Simulation summary

tetragonal Ni$_5$CoFeMn (space group P4/mmm) by DFT (PBEsol) -> density of states within about 0.2 eV of the Fermi energy 0.845 states/eV per atom, electron spin polarization in an energy window around E$_F$ -24.38 %, largest atomic spin magnetic moment 3.153 μ_B
tetragonal CuO (space group P4$_2$/mmc) by PBEsol+SOC -> calculated E$_{gap}$ 0.00 eV
orthorhombic Zr$_2$PbBaO$_6$ (space group Pmm2) by SevenNet-l3i5 (machine-learned potential) -> V/N 15.4 Å3/atom
cubic AgTa$_3$ (space group Pm$\bar{3}$n) by r2SCAN+rVV10 -> calculated E$_{gap}$ 0.00 eV
tetragonal Mg$_3$BN$_3$ (space group P4/mmm), [001] axis strained by +1.5%, remaining dimensions unchanged by evGW0@r2SCAN -> calculated E$_{gap}$ 2.09 eV
PbCdSn2TeSe3 (space group Fmmm) by DFT (PBEsol) -> V/N 27.1 Å3/atom
rhombohedral YMg$_2$AsO$_6$ (space group R3), R3 configuration, 23% heteroatomic pairs by DFT (r2SCAN) -> V/N 10.6 Å3/atom
Sn2TeO6 (space group P-31m) by rev-vdW-DF2 -> V/N 14.2 Å3/atom